DFT results

Calculations on the gas-phase dissociative ionization e⁻ + CuCp(CO) → CuCp⁺ + CO + 2 e⁻ with r2SCAN-D4//ωB97X-D3(BJ) (remark: not checked against measurements) yield a 0 K thermochemical limit for the reaction of 9.96 eV.

With B2GP-PLYP-D3(BJ)//ωB97X-D3(BJ), we obtain for gaseous ZrHCl2 (name: dichlorohydridozirconium) (remark: not checked against measurements; a ground state's spin is unsure) an adiabatic electron affinity E_ea of 1.22 eV and a vertical detachment energy of the anion of 1.39 eV.

With harmonic transition-state theory on RPBE//rev-vdW-DF2, we obtain for cleavage of fluorine from surface-bound Al(CH3)F, with Al(CH3) and F both staying adsorbed, on RuAl(100) terminated by aluminum a log10(k_f/s⁻¹) at 200 °C of 3.2, a log10(k_f/s⁻¹) at 300 °C of 4.8, a log10(k_f/s⁻¹) at 400 °C of 6.0 and a lg(k_rev/s⁻¹) at 300 °C, site-normalised, unit coverages of 9.6.

Calculations on a P substitutional on N (P_N) in alpha-Si3N4 [P31c] (on the 6c site with 3 Si neighbours at a mean 1.73 Å) with r2SCAN with HSE06 band edges (remark: such peaks were too low in GaN) yield an E_em (radiative h⁺ capture, initial charge -2) of 3.22 eV.

With r2SCAN+rVV10, we obtain for atomic N on GaN(0001) with three OH and one H2O per four top Ga atoms (coverage 0.95 per nm²) (remark: not checked against measurements; the slab has an unscreened polarization field; the surface is metastable, as it has a lower form; at best metastable, as a reacted form is lower in r2SCAN+rVV10; a bond of the surface opens) an E_ads (negative for stable adsorption) of -1.07 eV and an adsorption energy E_ads, with ½ E(N2) as the adsorbate reference of 3.72 eV.

Calculations on an isolated pair of neutral Na and Ba atoms (lowest electronic state found, classical scattering by the repulsive part of the potential, by centre-of-mass energy) with scalar-relativistic ωB97M-V (remark: not checked against measurements) yield a MTCS at 100 eV of 3.99 Å², a MTCS at 300 eV of 2.26 Å², a MTCS at 1000 eV of 1.13 Å² and a MTCS at 3000 eV of 0.529 Å².

Calculations on the reaction Ti(N(CH3)2)3Cp(g) + 15/4 [AlH(CH3)2]2(g) → TiAl(s) + 13/2 Al(CH3)3(g) + 3 HCN(g) + 7/2 CH4(g) with rev-vdW-DF2 (remark: this method missed its lab check, putting depositions too far uphill) yield a ΔE_rxn (electronic) of 4.87 eV, a ΔG at 200 °C with each gas at 1 bar of -2.10 eV, a ΔG at 300 °C with each gas at 1 bar of -3.49 eV and a ΔG at 400 °C with each gas at 1 bar of -4.86 eV.

With RPBE, we obtain for B at the Ir(111)/Ti(0001) coincidence interface (one solute atom per 1.02 nm², matched at 16:13 surface cells, rotated by 13.9°, Ti strained by 2.7% and 2.7%) (remark: the same calculation in r2SCAN missed its lab check; an idealized interface, with no sites tried inside the Ti; the interface's composition is only metastable; the conductor would break within itself first) a Rice-Wang change in work of separation per solute atom, solute on the Ti fracture surface (negative if embrittling) of 0.22 eV.

With ωB97X-D3(BJ), we obtain for gaseous MoO2(acac)2⁺ (doublet, cation of: bis(acetylacetonato)dioxomolybdenum) a minimum Hirshfeld spin population ρ_s among O atoms bonded only to the central Mo of 0.00, a highest net Hirshfeld spin carried by any one O atom bonded only to the central Mo of 0.01, a lowest Hirshfeld spin population on one acetylacetonato ligand of 0.00 and a highest Hirshfeld spin population on one acetylacetonato ligand of 0.99.

Calculations on a Pca2_1 ZrO2 (001) slab in vacuum (6 cation layers) (polar axis c, with 1 × (NH2⁻ added on the positive face and H⁺ added on the negative face) per 27 Å² cell) with LDA on r2SCAN+rVV10 geometries (remark: not checked against measurements; sensitive to the arrangement of H) yield a difference in vacuum energy level, positively poled face minus negatively poled face of -1.35 eV.

Calculations on the Si–vacancy complex (Si_C–V_C) in 4H-SiC [P63mc] (4H polytype, charge +2, C1 symmetry) with r2SCAN yield an average Si–Si bond length over 4 bonds to the defect Si of 2.175 Å and a net spin magnetic moment of 0 Bohr magnetons.

With r2SCAN+rVV10, we obtain for the reaction GeCl4(g) → GeCl3* + Cl* (dissociative adsorption) at two neighbouring rebonded atoms at a step's foot (bare Si and bare Si) on 2×1-reconstructed Si(001) with rebonded SB steps, otherwise H-terminated (4.73 nm² cell) a ΔE_ZPE of the intrinsic activation barrier (adsorbed state → TS) of -0.01 eV, a ZPE correction to the transition state energy, referenced to the separated reactants of 0.00 eV, a ZPE contribution to the adsorption energy of the precursor state before reaction of 0.01 eV and a zero-point vibrational energy (ZPVE) correction to the reaction energy of the product relative to the separated reactants of 0.03 eV.

Calculations on an acetylacetonate adlayer on the Al/Ni-terminated NiAl(110) slab (1.64 nm² cell, acac: acetylacetonate) with RPBE//rev-vdW-DF2 (remark: not checked against measurements) yield an average formation energy per adsorbate at a coverage of 0.6 nm⁻², relative to gas-phase CH4, H2O and H2 of 6.69 eV, an average formation energy per adsorbate at a coverage of 1.2 nm⁻², relative to gas-phase CH4, H2O and H2 of 5.90 eV, an average formation energy per adsorbate at a coverage of 1.8 nm⁻², relative to gas-phase CH4, H2O and H2 of 5.97 eV, an average formation energy per adsorbate at a coverage of 2.4 nm⁻², relative to gas-phase CH4, H2O and H2 of 5.98 eV, an average formation energy per adsorbate at a coverage of 3.0 nm⁻², relative to gas-phase CH4, H2O and H2 of 6.23 eV and an average formation energy per adsorbate at a coverage of 3.7 nm⁻², relative to gas-phase CH4, H2O and H2 of 6.79 eV.

With transition-state theory on PBEsol, we obtain for a single Ru atom adsorbed at a close-packed step of Rh(100) (remark: the same calculation in r2SCAN+rVV10 missed its lab check on barriers; functionals disagree on its spin; the prefactor is assumed, and may be tenfold off) a per-path rate constant for interlayer exchange down the step at 25 °C of 0.0043 s⁻¹, a per-path rate constant for interlayer exchange down the step at 100 °C of 4.1 s⁻¹, a per-path rate constant for interlayer exchange down the step at 250 °C of 10000 s⁻¹ and a per-path rate constant for interlayer exchange down the step at 400 °C of 780000 s⁻¹.

With PBEsol + non-self-consistent spin-orbit coupling on rescaled r2SCAN geometries, we obtain for a free-standing 0.81 nm thick (111) film of RhSi [P213] (12 atomic layers, unlike faces with the top one Rh-terminated and cut 0.81 Å above the next Si layer, 300 K, current along [10-1]) (remark: not checked against measurements; very sensitive to the Fermi level) a ballistic conductance normalised to width of 2.68 G₀/nm, a ballistic Landauer conductance per cross-sectional area G/A of 0.257 ×10¹⁵ S/m², a ballistic conductance per unit area relative to bulk of 2.59 and a (σ/τ)/(σ/τ)_bulk at equal constant τ of 1.27.

With r2SCAN ΔSCF on r2SCAN+rVV10 geometries, we obtain for an F atom (bonded to C; F-C 1.35 Å; one of 5 alike) of intact adsorbed hexafluorobutadiene on pristine am-InGaZnO4 surface (coverage 0.86 per nm²) (remark: not checked against measurements; one small patch, and a learned potential made the glass; a bond of the surface opens) a ΔE_b(F 1s) relative to the C-bound F site in an isolated C4F6 molecule (1.31 Å from its non-H neighbor) of -2.27 eV, an initial-state part of the F 1s shift (relative to F bonded to C in gaseous C4F6, 1.31 Å from its heavy neighbour) of -1.08 eV and a final-state (screening) part of the F 1s shift (relative to F bonded to C in gaseous C4F6, 1.31 Å from its heavy neighbour) of -1.19 eV.